disodium cyanamide in C2/m; r²SCAN; harmonic mean of the directional hole effective masses: 2.535 m_e
CsVCl₆ in F-43m; PBEsol; incompressibility: 6 GPa
CaNiPH in P6₃mc; WC; mean density of states in a window of roughly ±0.2 eV centred on E_F: 0.816 states/eV per atom
CsCN in Pmmn; HSE06; formation energy from the elements: -0.3 eV atom⁻¹ [lab value: CsCN (Pm-3m): formation enthalpy -0.418 eV/atom (298.15 K)]